Calculated properties

We ran r2SCAN on Hf2LuRe6 (R-3m) and found that its V/N is 17 Å³/atom. We ran r2SCAN on the AlFe2RuSc2 (20-1) surface (C2/m) and found that its vacuum work function is 3.5 eV. When ordered ZnSe0.25S0.75 (P3m1) is calculated with r2SCAN+rVV10, the B0 is 77 GPa. We ran r2SCAN+U on barium nickel vanadate (BaNi2V2O8) (R-3) and found that its B0 is 76 GPa. When Ni3O8Zn2 (C2/m) is calculated with HSE06, the total magnetic moment per atom is 0.0 μ_B/atom. We ran r2SCAN+U on Mn4O7 (R-3) and found that its calculated density is 4.63 g cm⁻³ and its decomposition energy (negative if stable) is 49 meV per atom. We ran r2SCAN on TaW10Mo3As (P4mm) and found that its calculated density is 16.51 g cm⁻³, its decomposition energy (negative if stable) is 37 meV per atom and its density of states at the Fermi energy is 0.39 per eV per atom. When the Pt5SiTi (111) surface (P4/mmm) is calculated with r2SCAN, the surface formation energy is 2.0 J m-2. When MgO5Si2 (Pbcn) is calculated with PBE0, the V/N is 11 Å³/atom. We ran r2SCAN+rVV10 on the (11-23) surface of NdAuS2 (R-3m) and found that its surface formation energy is 0.6 J m-2. When RhTe6Zr2 (R-3m) is calculated with r2SCAN, the total magnetic moment per atom is 0.0 μ_B/atom. When CeFe2P2 (I4/mmm) is calculated with PBEsol, the V/N is 14 Å³/atom. We ran r2SCAN+rVV10 on Cs2Ge2Ir8MgSc5 (I4/mmm) and found that its formation enthalpy is -0.7 eV per atom. We ran r2SCAN on the (111) surface of BeAl2C2 (I-42d) (remark: may be polar) and found that its surface formation energy is 2.3 J m-2. When Pt2W (P6_3/mmc) is calculated with r2SCAN, the formation enthalpy is -0.2 eV per atom. When Fe2Co3Si (P-3m1) is calculated with r2SCAN, the calculated density is 7.85 g cm⁻³, the decomposition energy (negative if stable) is 15 meV per atom, the cohesive energy is 5.03 eV per atom and the density of states at the Fermi energy is 0.22 per eV per atom.